We ran r²SCAN+D3(BJ) on yttrium scandium indium nitride (YScInN₃) (space group P3m1) and found that its energy of formation is -1.4 eV per atom. We ran BLYP on MgY2Ge2 (space group P4/mbm) and found that its volume is 23 Å³ per atom. When intermetallic TaW₇ (space group P2/m) (-0.75% [001] uniaxial strain) is calculated with EAM (force field), the energy relative to the unstrained cell is 1.057 meV/atom and the uniaxial stress, positive in tension is -2.820 GPa. When tin lead phosphide (Sn₃Pb₃P₈) (space group P6̄) (under 1 GPa pressure) is calculated with LDA, the calculated band gap is 0.0 eV.